DFT results

Mg2Pb3S3Se2(11-20) in R-3m, 8.0-Å-thick slab
functional: rSCAN
remark: doubtful: it includes the strain energy of another functional's geometry
E_surf: 0.33 J m-2

Rb2SrSnTe4(100) in I-42m, 13.0-Å-thick slab
functional: rev-vdW-DF2
remark: doubtful: it includes the strain energy of another functional's geometry
E_surf: 0.29 J m-2